DFT results

Cd2HfO4 (C2/m), +0.75% biaxial strain in the (001) plane / HSE06 hybrid DFT / lattice parameter a 11.48 Å / unit-cell parameter b 3.334 Å / c-axis length 5.673 Å / density 7.748 g/cm³ / mean distance to the closest neighbouring atom 2.093 Å / minimum first-shell coordination distance d_min of O 2.065 Å